Computed values

crystal & symmetry & case & theory & calculated energy band gap [eV] & expt. \\
\hline
rock-salt LiBr & Fm-3m & - & PBE+D3(BJ) & 5.21 & band gap 7.9 eV \\
ε-iron monosilicide & P2₁3 & +1.6% biaxial strain parallel to (001) & GW (G0W0 from PBEsol) & 0.19 & unstrained FeSi (ε, B20, P213): band gap 0.06 eV \\
ZrNiSi₂ & Pmm2 & - & DFT (PBE) & 0.00 & - \\
ordered Mg₀.₃₇₅Zn₀.₆₂₅S₀.₈₇₅Se₀.₁₂₅ & P3m1 & +2% biaxial strain parallel to (112̄0) & HSE06@PBE & 2.56 & - \\